When ErMnGe (Pnma, orthorhombic) is calculated with DFT (r2SCAN), the nearest neighbours (Mn–Ge) is 2.60 Å and the nearest neighbours (Er–Ge) is 2.95 Å.
When AcCrSbO6 (Cc, monoclinic) is calculated with r²SCAN+U, the formation energy is -2.49 eV/atom.
We ran DFT (r2SCAN) on RuRhPdPt (P4mm) and found that its states at the Fermi level is 0.90 per eV per atom.
When Y6GeTe3S2 (C2/m, monoclinic) is calculated with r²SCAN+rVV10, the colour CIELAB (L*) is 62, the colour CIELAB (a*) is 2, the colour CIELAB (b*) is 4 and the colour CIELAB (C*) is 4.